{"formula": "MoCl3 adsorbed on Mo/Si-terminated tetragonal MoSi2(110)", "xc": "rev-vdW-DF2", "remark": "this method missed its lab check", "energy of adsorption (negative = exothermic) [eV]": -4.80, "formation energy relative to Mo(s), HCl(g) and H2(g) [eV]": -3.71}
{"formula": "Mo(CO)6 adsorbed on bare Pt(111)", "case": "coverage 0.94 per nm², intact", "xc": "vdW-DF2", "remark": "the same calculation in r2SCAN+rVV10 missed its lab check; at best metastable, as a reacted form is lower in r2SCAN+rVV10", "adsorption energy, defined as E(adsorbate/surface) − E(surface) − E(free adsorbate) [eV]": -0.96}
{"formula": "Ti(NMe2)4 adsorbed on Ru(0001), with a quarter layer of O in hcp hollows (2×2)", "case": "coverage 0.99 × 10¹⁴ cm⁻², molecular state", "xc": "vdW-DF2", "remark": "not checked against measurements", "adsorption energy, defined as E(adsorbate/surface) − E(surface) − E(free adsorbate) [eV]": -1.18}
{"formula": "SiH2I2 on F- and NH-terminated β-Si3N4(0001) (6.0 and 6.0 per nm², respectively)", "case": "coverage 0.67 × 10¹⁴ cm⁻², molecular state", "xc": "RPBE-D3//r2SCAN+rVV10", "remark": "not checked against measurements", "adsorption energy, defined as E(adsorbate/surface) − E(surface) − E(free adsorbate) [eV]": -0.44}
{"formula": "CH3 on F/Mo(110) at an F precoverage of 7.1 atoms/nm²", "case": "periodic surface cell of 1.12 square nanometres", "xc": "r2SCAN+rVV10//rev-vdW-DF2", "remark": "the same calculation in rev-vdW-DF2 missed its lab check on clean surfaces; the layer rearranges into a higher form than its reference, and a lower one may exist", "energy of adsorption (negative = exothermic) [eV]": -2.35, "change in E_ads with respect to the pristine surface (positive = less strongly bound) [eV]": 0.30}
{"formula": "O2 adsorbed on hydroxylated rutile SnO2(110), with 4.7 terminal OH and 4.7 bridging OH per nm²", "case": "coverage 0.78 × 10¹⁴ cm⁻², molecular state", "xc": "rev-vdW-DF2//r2SCAN+rVV10", "remark": "not checked against measurements; depends on the slab's thickness", "adsorption energy, defined as E(adsorbate/surface) − E(surface) − E(free adsorbate) [eV]": -0.10}
{"formula": "HCOOH_ads on cobalt (0001)", "xc": "RPBE//rev-vdW-DF2", "remark": "the same calculation in rev-vdW-DF2 missed its lab check", "energy of adsorption (negative = exothermic) [eV]": -0.04, "energy of formation from H2O(g), CH4(g) and H2(g) [eV]": 2.09}
{"formula": "iPrOH adsorbed on chlorinated monoclinic HfO2(-111), with 2.3 terminal Cl and 6.9 bridging Cl per nm²", "case": "coverage 0.76 × 10¹⁴ cm⁻², molecular state", "xc": "ωB97M-V//r2SCAN+rVV10", "remark": "not checked against measurements", "adsorption energy, defined as E(adsorbate/surface) − E(surface) − E(free adsorbate) [eV]": -0.69}
{"formula": "BCl3 on hydroxyl-covered wurtzite ZnO(0001), bridging OH density 5.6 nm⁻²", "case": "coverage 0.92 × 10¹⁴ cm⁻², molecular state", "xc": "ωB97M-V//r2SCAN+rVV10", "remark": "not checked against measurements; the slab has an unscreened polarization field; at best metastable, as a reacted form is lower in r2SCAN+rVV10; a bond of the surface opens", "adsorption energy, defined as E(adsorbate/surface) − E(surface) − E(free adsorbate) [eV]": -2.79}
{"formula": "RuCp2 adsorbed on bare MgO(100)", "case": "coverage 0.71 × 10¹⁴ cm⁻², molecular state", "xc": "HSE06-D3//r2SCAN+rVV10", "remark": "not checked against measurements", "adsorption energy, defined as E(adsorbate/surface) − E(surface) − E(free adsorbate) [eV]": -0.88}
{"formula": "SiBrCl3/NbSi2(10-12) (Si-terminated)", "xc": "rev-vdW-DF2", "remark": "this method missed its lab check", "energy of adsorption (negative = exothermic) [eV]": -0.44, "energy of formation from HCl(g), SiH4(g), HBr(g) and H2(g) [eV]": -3.55}
{"formula": "CoH(PF3)4 on Co/Si-terminated CoSi(100) with 15.4 preadsorbed Si atoms per nm²", "case": "periodic surface cell of 1.56 square nanometres", "xc": "optB88-vdW//rev-vdW-DF2", "remark": "the same calculation in rev-vdW-DF2 missed its lab check on clean surfaces; the layer is metastable", "energy of adsorption (negative = exothermic) [eV]": -0.89, "change in E_ads with respect to the pristine surface (positive = less strongly bound) [eV]": 0.06}
{"formula": "CH3C(CH2)NH2 on the mixed aluminum/nickel-terminated NiAl (110) surface", "xc": "rev-vdW-DF2", "remark": "this method missed its lab check", "energy of adsorption (negative = exothermic) [eV]": -0.91, "energy of formation from CH4(g), NH3(g) and H2(g) [eV]": 2.33}
{"formula": "SiHBr3* on TiSi2(131) (C54 phase, Si/Ti termination, cell with a < b < c)", "xc": "rev-vdW-DF2", "remark": "this method missed its lab check; some starts fell apart, so it may be short-lived", "energy of adsorption (negative = exothermic) [eV]": -1.23, "energy of formation from HBr(g), SiH4(g) and H2(g) [eV]": -3.52}
{"formula": "HfF4 on amorphous SiO2 carrying OSiMe3 and OH at 2.1 and 2.1 per nm², respectively", "case": "coverage 0.69 × 10¹⁴ cm⁻², molecular state", "xc": "RPBE-D3//r2SCAN+rVV10", "remark": "not checked against measurements; distant slab atoms move, so it may depend on the cell's size; one small patch, and a learned potential made the glass; the surface is metastable, as it has a lower form", "adsorption energy, defined as E(adsorbate/surface) − E(surface) − E(free adsorbate) [eV]": -0.82}
{"formula": "atomic Cl adsorbed on fluorinated monoclinic ZrO2(001), with 7.5 bridging F per nm²", "case": "coverage 0.93 per nm²", "xc": "RPBE-D3//r2SCAN+rVV10", "remark": "not checked against measurements", "adsorption energy, defined as E(adsorbate/surface) − E(surface) − E(free adsorbate) [eV]": -0.86, "adsorption energy referenced to half a gas-phase Cl2 molecule [eV]": 0.43}